Calculated properties

Formula & Space group & Case & Theory & r2SCAN-calculated energy of nondissociative adsorption of NH$_{3}$ [eV] \\
\hline
orthorhombic GeS$_{3}$Sc$_{4}$ & #58 & (011) surface & r2SCAN & -1.14 \\
hexagonal Mo$_{9}$Se$_{11}$ & #176 & (10-10) surface & r2SCAN & -1.35 \\
monoclinic Ga$_{2}$S$_{7}$TeY$_{10}$ & #6 & (010) surface & r2SCAN & -1.03 \\
triclinic Ca$_{2}$CrN$_{3}$ & #2 & (110) surface & r2SCAN & -0.96 \\
HfTi3C3N & P21/m & (101) surface & r2SCAN & -0.97 \\
orthorhombic LaNiSn & #62 & (101) surface & r2SCAN & -0.78 \\
Mo24Se31 & P-1 & (001) surface & r2SCAN & -1.31 \\
La3Ni13B2 & P6/mmm & (0001) surface & r2SCAN & -0.67 \\
orthorhombic Cu$_{6}$Ga$_{6}$Ta & #71 & (101) surface & r2SCAN & -1.26 \\
tetragonal GaNaS$_{4}$Y$_{4}$ & #87 & (001) surface & r2SCAN & -1.01 \\
tetragonal MnSiY & #129 & (001) surface & r2SCAN & -0.93 \\
monoclinic SiTe$_{3}$Y$_{4}$ & #13 & (121) surface & r2SCAN & -1.07 \\
orthorhombic Mn$_{2}$Si & #63 & (001) surface & r2SCAN & -1.46 \\
Nd4SnBiON & Pmn21 & (120) surface & r2SCAN & -1.08 \\
triclinic Al$_{23}$S$_{22}$Te$_{14}$V & #1 & (010) surface & r2SCAN & -1.92 \\
monoclinic C$_{6}$MgTa$_{2}$Ti$_{3}$ & #12 & (10-1) surface & r2SCAN & -0.86 \\